Computed values

Crystal	Symmetry	System	Theory	E_surf [J/m2]
CoNiSi2 (010)	Pmn21, #31	5.1 Å film	DFT-LDA	2.99
HfTi2N3 (110)	I4/mmm, #139	8.7 Å film	PET-MAD-S 1.6 (machine-learned potential)	1.37